{"formula": "H at the Σ17 (410)[001] symmetric tilt grain boundary in fcc Cu", "case": "interstitial site, solute coverage 3.79 atoms/nm²", "xc": "r2SCAN meta-GGA", "nearest-neighbor H-Cu distance (shortest) [Å]": 1.74, "Bader charge on the hydrogen solute [e]": -0.29, "GB expansion along the plane normal, referenced to the clean GB [Å]": 0.10}